Simulation summary

DFT (PBEsol) predicts that AgCsSe4 (010) (space group P2_12_12_1) (8.9 Å film) (remark: doubtful: the cell's symmetry or starting geometry may have kept it from a lower structure) has an ionization potential of 4.21 eV.

DFT (r2SCAN) predicts that the (100) surface of Li2InSbSe4 (space group I-4m2) (8.4 Å film) has an ionization potential of 4.79 eV.

hybrid DFT (HSE06) gives Br6Fr2Pd (111) (space group Fm-3m) (12.4 Å film) an ionization potential of 6.82 eV.

DFT (LDA) gives AlNOZn (100) (space group Pca2_1) (8.2 Å film) an ionization potential of 5.83 eV.

TASK predicts that antifluorite potassium polonide (111) (4.8 Å film) has an ionization potential of 3.24 eV.

hybrid DFT (HSE06) predicts that an atomically thin sheet of ordered GeSe0.5Te0.5 (remark: doubtful) has an ionization potential of 4.26 eV.

hybrid DFT (HSE06) predicts that a Te atom occupying a Se lattice site (Te(Se)) in a sheet of hafnium diselenide (1 in 32) has an ionization potential of 6.09 eV.

DFT (r2SCAN) gives a (100)-oriented slab of CrNa3O4 (about 10 Å thick (on the ordered crystal's own axes), with S for the outermost O) an ionization potential of 4.77 eV.

DFT (r2SCAN) gives CuNiS3Sb (010) (space group P2_12_12_1) (11.1 Å film) an ionization potential of 5.29 eV.

HSE12s predicts that an atomically thin sheet of Se10SnZr4 (space group C2/m) (2 layers) has an ionization potential of 6.36 eV.

rev-vdW-DF2 gives Sb2Zn (100) (space group P2_1/c) (9.8 Å film) an ionization potential of 4.52 eV.

DFT (PBEsol) gives Al3As5GaIn (010) (space group Cm) (6.1 Å film) an ionization potential of 5.23 eV.

WC predicts that a sheet of As2S2Se has an ionization potential of 5.43 eV.

r2SCAN+rVV10 predicts that CdCo2F6 (10-11) (space group P-31m) (13.2 Å film) has an ionization potential of 5.90 eV.

HISS predicts that a neutral Si vacancy (site 2 of 2) in a sheet of SiAs2 (48-atom cell) has an ionization potential of 5.99 eV.

HISS gives CdSeTeZn (010) (space group Cc) (12.9 Å film) an ionization potential of 6.25 eV.